Compound  Symmetry  Case  Theory  Result
TiTaCoAl<sub>5</sub>  P4/mmm  constrained to the TiTaNbAl<sub>5</sub> lattice  WC  electronic DOS in a window of about ±0.2 eV centered on the Fermi energy 0.785 states/eV per atom; electron spin polarization in an energy window around E<sub>F</sub> -7.79 %; largest local magnetic moment (spin contribution) 1.421 μB
MoN  P6<sub>3</sub>/mmc  (11-20) biaxial strain, ε = -1.2%  DFT-HSE06  electronic DOS in a window of about ±0.2 eV centered on the Fermi energy 0.281 states/eV per atom; energy difference ΔE with respect to the unstrained lattice 7.891 meV per atom; average in-plane stress (tensile positive) -10.62 GPa
Ti4SiSn  C2/m  on the lattice of Ti4AlSn  r2SCAN+SOC  electronic DOS in a window of about ±0.2 eV centered on the Fermi energy 0.819 states/eV per atom
BaAgAl6  P4/mmm  -  AM05  electronic DOS in a window of about ±0.2 eV centered on the Fermi energy 0.290 states/eV per atom